Calculated properties

At the HSE06 hybrid DFT level, AgAuTlBiCl6 (R3) (remark: doubtful: it includes the strain energy of another functional's geometry) shows an energy of mixing from Ag2TlBiCl6 and Au2TlBiCl6 in the R3 structure of 16.25 meV/atom.